DFT results

r2SCAN+rVV10 predicts that an unsupported (001) nanosheet comprising 6 cationic layers of m-HfO2 (P21/c) (2×1 cell, bare, 1 Mg_Hf + 1 V_O per 53 Å² cell, dopants in the second cation layer) (remark: this method missed its lab check) has a segregation energy from the film's middle (negative if favorable) of -0.998 eV per Mg. r2SCAN on r2SCAN+rVV10 geometries gives a (10-10)-cut slab of B4 (wurtzite, P63mc) ZnO with 6 cationic layers and vacuum on both sides (unpassivated slab, 2×1 in-plane supercell, 1 Mg in place of Zn per 34 Å², dopants in the outermost cation plane) (remark: the same calculation in r2SCAN+rVV10 missed its lab check) a segregation energy from the film's middle (negative if favorable) of 0.009 eV per Mg.